Simulation summary

At the r2SCAN+U shifted to the HSE06 gap level, AgCrF6 (space group P-1) shows a computed E_onset − Eg of 0.11 eV, a direct absorption onset at α = 10 μm⁻¹ of 2.73 eV, a 589 nm absorption coefficient due to k-conserving transitions of 0.00 per μm and a photovoltaic efficiency limit of a 0.5 μm film from direct optical transitions of 10.6 %.
At the r2SCAN+U shifted to the HSE06 gap level, MnGdLiO₃ (space group Cmcm) shows a computed E_onset − Eg of 1.92 eV, a direct absorption onset at α = 10 μm⁻¹ of 4.89 eV, a 589 nm absorption coefficient due to k-conserving transitions of 0.010 per μm and a photovoltaic efficiency limit of a 0.5 μm film from direct optical transitions of 2.0 %.
At the r2SCAN+U shifted to the HSE06 gap level, MgCr₃S₃O₂₄Se₃ (space group P1) shows a computed E_onset − Eg of 0.04 eV, a direct absorption onset at α = 10 μm⁻¹ of 1.50 eV, a 589 nm absorption coefficient due to k-conserving transitions of 3.3 per μm and a photovoltaic efficiency limit of a 0.5 μm film from direct optical transitions of 30.0 %.
According to r2SCAN shifted to the HSE06 gap, ZrMnSrN₃ (space group P2₁/m) has a computed E_onset − Eg of 0.78 eV, a direct absorption onset at α = 10 μm⁻¹ of 2.16 eV, a 589 nm absorption coefficient due to k-conserving transitions of 5.1 per μm and a photovoltaic efficiency limit of a 0.5 μm film from direct optical transitions of 18.2 %.
According to r2SCAN+rVV10 shifted to the HSE06 gap, AgPmBaTe₃ (space group Cmcm) (remark: 4f levels left out) has a computed E_onset − Eg of 0.40 eV, a direct absorption onset at α = 10 μm⁻¹ of 2.87 eV, a 589 nm absorption coefficient due to k-conserving transitions of 2.0 per μm and a photovoltaic efficiency limit of a 0.5 μm film from direct optical transitions of 18.7 %.
At the r2SCAN+rVV10 shifted to the HSE06 gap level, NpIn₂HgCl₆ (space group R3) shows a computed E_onset − Eg of 0.07 eV, a direct absorption onset at α = 10 μm⁻¹ of 2.31 eV, a 589 nm absorption coefficient due to k-conserving transitions of 0.00 per μm and a photovoltaic efficiency limit of a 0.5 μm film from direct optical transitions of 16.2 %.
According to r2SCAN+rVV10 shifted to the HSE06 gap, Na3Dy2AcTe6 (space group C2/m) (remark: 4f levels left out) has a computed E_onset − Eg of 0.77 eV, a direct absorption onset at α = 10 μm⁻¹ of 2.97 eV, a 589 nm absorption coefficient due to k-conserving transitions of 0.00 per μm and a photovoltaic efficiency limit of a 0.5 μm film from direct optical transitions of 6.1 %.
According to r2SCAN+rVV10 shifted to the HSE06 gap, CsAsH2 (space group Pmmn) has a computed E_onset − Eg of 0.05 eV, a direct absorption onset at α = 10 μm⁻¹ of 3.76 eV, a 589 nm absorption coefficient due to k-conserving transitions of 0.00 per μm and a photovoltaic efficiency limit of a 0.5 μm film from direct optical transitions of 10.7 %.
According to r2SCAN+rVV10 shifted to the HSE06 gap, ordered AgAlTe₁.₅S₀.₅ (space group C2) has a computed E_onset − Eg of 0.26 eV, a direct absorption onset at α = 10 μm⁻¹ of 3.26 eV, a 589 nm absorption coefficient due to k-conserving transitions of 0.00 per μm and a photovoltaic efficiency limit of a 0.5 μm film from direct optical transitions of 14.2 %.
According to r2SCAN shifted to the HSE06 gap+SOC, Bi2N2Se3 (space group P-1) has a computed E_onset − Eg of 0.24 eV, a direct absorption onset at α = 10 μm⁻¹ of 1.22 eV, a 589 nm absorption coefficient due to k-conserving transitions of 51 per μm and a photovoltaic efficiency limit of a 0.5 μm film from direct optical transitions of 8.1 %.
At the r2SCAN shifted to the HSE06 gap level, NbAlBa₂S₆ (space group R3̄m) shows a computed E_onset − Eg of 0.59 eV, a direct absorption onset at α = 10 μm⁻¹ of 1.69 eV, a 589 nm absorption coefficient due to k-conserving transitions of 38 per μm and a photovoltaic efficiency limit of a 0.5 μm film from direct optical transitions of 16.0 %.
At the r2SCAN shifted to the HSE06 gap level, ScAgSeS (space group Cm) shows a computed E_onset − Eg of 0.86 eV, a direct absorption onset at α = 10 μm⁻¹ of 2.58 eV, a 589 nm absorption coefficient due to k-conserving transitions of 0.00 per μm and a photovoltaic efficiency limit of a 0.5 μm film from direct optical transitions of 7.6 %.